First-principles data

- low-density amorphous InGaZnO4 (5.53 g/cm³), O atom (bonded to 2 In and 1 Ga; 3.74 Å from the defect) at interstitial H (charge -1; as H on metal; nearest metals Ga at 1.5 Å, Ga at 2.5 Å, Ga at 2.6 Å, Zn at 3.2 Å and Ga at 3.4 Å): LAK on r2SCAN geometries (remark: such values missed their lab check; a learned potential made the glass; usually not the lowest form at this charge; includes a lasting rearrangement of the glass) ¹⁷O C_Q 4.97 MHz